Simulation summary

## cubic KNa3Nb4O12 (Im-3m, cubic)
PBEsol results
remark: doubtful: the cell and its end members may not have kept one structure
mixing energy relative to KNbO3 and NaNbO3 in the Pm-3m structure: 0.731 meV atom⁻¹

## tetragonal KNaNb2O6 (P4/mmm, tetragonal)
r2SCAN results
mixing energy relative to KNbO3 and NaNbO3 in the Pm-3m structure: 1.515 meV atom⁻¹